Computed values

According to r2SCAN, Co₁₇P₈(100) surface (Fm3̄m) has a surface energy of 2.15 J/m².
At the r2SCAN0 level, CsYO₂ (P6₃/mmc) shows an electronic permittivity of 3.51, a lowest optical vibration at Γ of 46 cm⁻¹ and a highest vibration at Γ, with the longitudinal shift of 521 cm⁻¹.
At the r2SCAN+rVV10 level, LaCo₄Sn₃Sb₉ (R3) shows a shear modulus of 67 GPa and a Young's modulus of 163 GPa.
At the r2SCAN+rVV10 level, zinc metatitanate (R3̄c) shows a formation energy of -2.65 eV per atom. In experiments on ZnTiO3 (R-3), the formation enthalpy is -309.1 kcal/mol (298 K).